Computed values

CaWB<sub>4</sub> (No. 191); r2SCAN; plasma frequency 4.85 eV; rms Fermi velocity 7.26 ×10⁵ m/s; resistivity times mean free path 15.5 ×10⁻¹⁶ Ω m²; lowest plasma frequency 2.72 eV; highest plasma frequency 5.62 eV; resistivity times mean free path along best axis 11.8 ×10⁻¹⁶ Ω m²
CoRh<sub>5</sub> (No. 10); r2SCAN; volume 13.4 Å³/atom
VRh<sub>2</sub>Cu (No. 123); r2SCAN; nearest neighbours (V–Rh) 2.56 Å; nearest neighbours (Rh–Cu) 2.59 Å
Ti<sub>2</sub>CTe<sub>2</sub> (No. 164); r2SCAN+rVV10; computed band gap with spin-orbit coupling 0.00 eV
La<sub>2</sub>Pd<sub>5</sub>Cu<sub>5</sub> (No. 47); r2SCAN; interband ε2 (0.5 eV) 31; interband ε2 (0.75 eV) 36; interband ε2 (1 eV) 27; interband ε2 (1.25 eV) 26; interband ε2 (1.5 eV) 28; interband ε2 (2 eV) 23
CsRbSeO<sub>3</sub> (No. 164); r2SCAN; field gradient Vzz (Cs) 3.43 ×10²¹ V/m²; field gradient's asymmetry (Cs) 0.00; quadrupole coupling size (Cs) 0.285 MHz; highest NQR line (Cs) 0.061 MHz; field gradient Vzz (Se) -32.5 ×10²¹ V/m²; field gradient's asymmetry (Se) 0.00
NiPt<sub>2</sub>Ag (No. 160); r2SCAN; plasma frequency 6.89 eV; rms Fermi velocity 6.13 ×10⁵ m/s; resistivity times mean free path 7.71 ×10⁻¹⁶ Ω m²; lowest plasma frequency 5.23 eV; highest plasma frequency 7.59 eV; resistivity times mean free path along best axis 6.49 ×10⁻¹⁶ Ω m²
LiY2IrO6 (P21/c); r2SCAN; mean Bader charge (Li) 0.90 e; mean Bader charge (Y) 2.25 e; mean Bader charge (Ir) 1.95 e; mean Bader charge (O) -1.23 e